First-principles data

According to HSE, extra O atom at an interstitial site near the amorphous Al2O3/amorphous InGa3Zn2O8 interface (2.2 Å from interface 1 inside amorphous InGa3Zn2O8, coordinated by 1 Al + 1 In + 1 Zn in the +2 charge state and by 2 Al + 1 Ga + 1 Zn in the -2 state) (remark: one site in one model; shallow levels aren't counted; includes a wider rearrangement of the stack; the defect moves or rebonds away from this site; its depth differs with its charge) has a thermodynamically stable charge state with EF at the valence band maximum of amorphous InGa3Zn2O8 of 2 e and an equilibrium charge state at EF = EC in a-InGa3Zn2O8 of -2 e.